DFT results

triclinic La₈Ta₇PO₃₂ (P1) by r2SCANh → volume 13.4 Å³/atom